Calculated properties

1. Fe1 Mg1 Rh2 (Fm3̄m, #225): r²SCAN heat of formation -0.40 eV atom⁻¹
2. B2 Nb1 (C2/m, #12): r²SCAN heat of formation -0.70 eV atom⁻¹; vs measured: B2 Nb1 (hexagonal, P6/mmm): formation enthalpy -246.9 kJ/mol, or -0.853 eV/atom
3. Ir10Be3Ga7 (P4mm): r²SCAN heat of formation -0.51 eV atom⁻¹
4. Cu1 S2 Tb1 (P2₁/c, #14): r2SCAN+rVV10 heat of formation -1.65 eV atom⁻¹
5. Ba2SrLa5Ga12 (R-3m): r2SCAN+rVV10 heat of formation -0.70 eV atom⁻¹
6. H3 Na1 O4 Si1 (P3̄1c, #163): r2SCAN+rVV10 heat of formation -1.90 eV atom⁻¹
7. Ag1 As1 Na2 (Cmme, #67): r2SCAN+rVV10 heat of formation -0.36 eV atom⁻¹
8. Ce4 Sn3 (I4̄3d, #220): r2SCAN+rVV10 heat of formation -0.78 eV atom⁻¹
9. In14CrGe6S28 (P-1): r2SCANh heat of formation -0.60 eV atom⁻¹
10. Al1 Ga1 Ni2 (P4/mmm, #123): r²SCAN heat of formation -0.52 eV atom⁻¹
11. Ga1 N1 Ta2 (P6₃/mmc, #194): r²SCAN heat of formation -0.71 eV atom⁻¹
12. Sr3Sn2O7 (Cmc21): r²SCAN heat of formation -2.58 eV atom⁻¹
13. CrRe2N2 (Pbcm): r²SCAN heat of formation -0.28 eV atom⁻¹
14. Bi2 Sr9 Te6 (P3̄1m, #162): r2SCAN+rVV10 heat of formation -1.69 eV atom⁻¹
15. kappa-Zr₉Mo₄O₃: r²SCAN heat of formation -1.18 eV atom⁻¹
16. MgInO(BO₃) warwickite: r2SCAN+rVV10 heat of formation -2.54 eV atom⁻¹
17. Ba1 Hf6 N8 (P2/c, #13): r2SCAN+rVV10 heat of formation -1.89 eV atom⁻¹
18. Ta8W6Mo2PtC8N7 (P-6m2): r²SCAN heat of formation -0.69 eV atom⁻¹
19. Zr3Co4Al8 (Fm-3m): r²SCAN heat of formation -0.56 eV atom⁻¹
20. SmMgSi (P-62m): r²SCAN heat of formation -0.56 eV atom⁻¹
21. Al2 F7 Lu2 S2 (I4/mmm, #139): r²SCAN heat of formation -3.42 eV atom⁻¹
22. Al3 Cu1 N5 P1 (I4̄2m, #121): r2SCAN+rVV10 heat of formation -1.17 eV atom⁻¹
23. As2 Zr1 (Pnnm, #58): r²SCAN heat of formation -0.91 eV atom⁻¹
24. GdIn17As6Se36 (P1): r2SCAN+rVV10 heat of formation -0.57 eV atom⁻¹